DFT results

| compound | symmetry | theory | result |
|---|---|---|---|
| Ca2Pd3PtAs4 | P-4m2, #115 | r2SCAN meta-GGA | Im ε_inter at ħω = 0.5 eV 65; Im ε_inter at ħω = 0.75 eV 55; Im ε_inter at ħω = 1 eV 34; Im ε_inter at ħω = 1.25 eV 30; Im ε_inter at ħω = 1.5 eV 22; Im ε_inter at ħω = 2 eV 9.0 |
| CuInHfTe2Se | Cmcm, #63 | r2SCAN+rVV10 | calculated min. direct gap (incl. SOC) 0.12 eV |